compound, space group, system, functional, remark, result
high-temperature monoclinic BiPO₄, -, p-type conduction, HSE06 + SOC, -, "Seebeck coefficient (1e+18 cm⁻³ doping, 600 K) 652 μV K⁻¹; Seebeck coefficient (1e+19 cm⁻³ doping, 600 K) 455 μV K⁻¹; Seebeck coefficient (1e+20 cm⁻³ doping, 600 K) 263 μV K⁻¹; Seebeck coefficient (1e+21 cm⁻³ doping, 600 K) 117 μV K⁻¹"
scandium zirconium molybdenum oxide (ScZrMoO₆), "P4₂nm, No. 102", at 600 K, r²SCAN+U, -, cubic force at classical thermal amplitudes (% of harmonic) 21; 4ph percentage of the scattering rate of heat-carrying modes 17; percentage of lattice thermal conductivity from wave-like tunnelling 32
Ca2HfO4, Pbam, at 600 K, r2SCAN meta-GGA, -, median speed of heat-carrying phonons along the highest-κ direction 2.9 km s⁻¹; median relaxation time of heat-carrying phonons along the highest-κ direction 2.6 ps
Sr2Mn2SnO8, C2/m, at 300 K, r²SCAN+U, -, κL ∥ a (within one 100 nm grain) 5.4 W m⁻¹ K⁻¹; phonon thermal conductivity in the b direction inside one 100 nm grain 6.4 W m⁻¹ K⁻¹; c-axis lattice thermal conductivity of a single 100 nm grain 7.9 W m⁻¹ K⁻¹
zirconium niobium oxide (ZrNb₃O₆), "R3̄, No. 148", electrons as charge carriers, HSE06 + SOC, -, "Seebeck coefficient (1e+18 cm⁻³ doping, 600 K) -752 μV K⁻¹; Seebeck coefficient (1e+19 cm⁻³ doping, 600 K) -553 μV K⁻¹; Seebeck coefficient (1e+20 cm⁻³ doping, 600 K) -354 μV K⁻¹; Seebeck coefficient (1e+21 cm⁻³ doping, 600 K) -149 μV K⁻¹"
yttrium bismuth oxide (YBiO₃), "C2/c, No. 15", at 600 K, r2SCAN meta-GGA, -, frequency at 50% cumulative lattice thermal conductivity for 100 nm grains 54 cm-1; frequency at 90% cumulative lattice thermal conductivity for 100 nm grains 252 cm-1
K₃PO₄, "Pnma, No. 62", -, r2SCAN meta-GGA, -, rms vibrational amplitude of K in the a direction at 298 K 0.130 Å; root mean square displacement (RMSD) of K along the crystallographic b axis at 298 K 0.127 Å; √⟨u_c²⟩ of K at 298 K 0.131 Å; rms vibrational amplitude of P in the a direction at 298 K 0.095 Å; root mean square displacement (RMSD) of P along the crystallographic b axis at 298 K 0.090 Å; √⟨u_c²⟩ of P at 298 K 0.094 Å
Ba-Al compound BaAl₄, "I4/mmm, No. 139", -, r2SCAN meta-GGA, -, critical temperature Tc (Coulomb pseudopotential μ* = 0.10) 0.12 K; critical temperature Tc (Coulomb pseudopotential μ* = 0.16) 0.00 K
scandium indium telluride (ScInTe₃), "Cmc2₁, No. 36", -, r²SCAN+rVV10, -, maximum phonon frequency 241 cm-1; frequency of the uppermost LO branch as q → 0 241 cm-1; mean vibrational frequency 117 cm-1; Debye temperature from the mean phonon frequency 225 K; largest phonon DOS gap 14 cm-1; ZPE 21.8 meV atom⁻¹
15R-SiC, R3m, at 600 K, r2SCAN meta-GGA, -, lattice heat conductivity 140 W m⁻¹ K⁻¹; lattice thermal conductivity without isotope scattering 150 W m⁻¹ K⁻¹; lattice contribution to the thermal conductivity with 100 nm grains 62 W m⁻¹ K⁻¹; lattice contribution to the thermal diffusivity 42 mm²/s; volumetric heat capacity at constant volume 3.33 MJ/(m³ K); anharmonic phonon line width in % of frequency (heat-capacity-weighted average) 0.37
CuZn2(PO4)2, P-1, at 600 K, r2SCAN meta-GGA, -, frequency at 50% cumulative lattice thermal conductivity for 100 nm grains 75 cm-1; frequency at 90% cumulative lattice thermal conductivity for 100 nm grains 220 cm-1
sodium indium tungsten oxide (NaInW₂O₈), "P2/c, No. 13", at 600 K, r2SCAN meta-GGA, -, median mean free path of heat-carrying phonons 7.8 nm; median vg of heat-carrying phonons 2.1 km s⁻¹; median τ of heat-carrying phonons 3.7 ps
Ni₃TeO₆, "R3, No. 146", -, r²SCAN+U, -, dω_max/dP 4.2 cm-1/GPa; Grüneisen parameter of the highest-frequency mode 1.12; minimum mode Grüneisen parameter for frequencies at or above 50 cm-1 0.67; B 182 GPa
As2S5, C2/c, at 300 K, r²SCAN+rVV10, -, κ_lat (c axis) 2.1 W m⁻¹ K⁻¹
8H-ZnS, P63mc, -, r2SCAN meta-GGA, signs depend on the cell's orientation, 33 component of the linear electro-optic tensor r -2.07 pm/V; 13 component of the linear electro-optic tensor r 1.01 pm/V; 51 component of the linear electro-optic tensor r 1.00 pm/V
TiO2-II, Pbcn, holes, r²SCAN + SOC, -, maximum power factor divided by relaxation time at 300 K 17 ×10¹⁰ W/(m K² s); maximum power factor divided by relaxation time at 600 K 45 ×10¹⁰ W/(m K² s); maximum power factor divided by relaxation time at 900 K 61 ×10¹⁰ W/(m K² s)
L12 GaFe₃, "Pm3̄m, No. 221", -, r2SCAN meta-GGA, -, √⟨u²⟩ per Cartesian component for Fe at 298 K 0.070 Å; √⟨u²⟩ per Cartesian component for Ga at 298 K 0.069 Å
HgAsP, "R3m, No. 160", -, r2SCAN meta-GGA, -, no 3.841; refractive index for light polarized along the c axis 3.247
Mn₂PO₄F, "C2/c, No. 15", -, r²SCAN+U, -, E_f -2.6 eV atom⁻¹
barium germanide (BaGe), "Cmcm, No. 63", -, HSE06 + SOC, -, intrinsic c-axis conductivity normalised by the relaxation time τ at 300 K 130 ×10¹⁸ per Ω m s; intrinsic c-axis conductivity normalised by the relaxation time τ at 600 K 140 ×10¹⁸ per Ω m s; intrinsic c-axis conductivity normalised by the relaxation time τ at 900 K 150 ×10¹⁸ per Ω m s
CuIn5S8, F-43m, at 600 K, r2SCAN meta-GGA, -, frequency at 50% cumulative lattice thermal conductivity for 100 nm grains 42 cm-1; frequency at 90% cumulative lattice thermal conductivity for 100 nm grains 113 cm-1
Bi₂TmO₄Cl, "P4/mmm, No. 123", electrons as charge carriers, HSE06 hybrid DFT, -, "Seebeck coefficient (1e+18 cm⁻³ doping, 600 K) -424 μV K⁻¹; Seebeck coefficient (1e+19 cm⁻³ doping, 600 K) -232 μV K⁻¹; Seebeck coefficient (1e+20 cm⁻³ doping, 600 K) -81 μV K⁻¹"
barium magnesium ruthenium oxide (Ba₃MgRu₂O₉), "P3̄m1, No. 164", at 600 K, r2SCAN meta-GGA, -, phonon thermal conductivity along the a axis 3.4 W m⁻¹ K⁻¹; lattice thermal conductivity along the b axis 3.4 W m⁻¹ K⁻¹; κ_lat (c axis) 3.1 W m⁻¹ K⁻¹
Pr₄O₄Se₃, "Amm2, No. 38", -, r2SCAN meta-GGA, -, rms vibrational amplitude of Se in the a direction at 298 K 0.122 Å; root mean square displacement (RMSD) of Se along the crystallographic b axis at 298 K 0.093 Å; √⟨u_c²⟩ of Se at 298 K 0.091 Å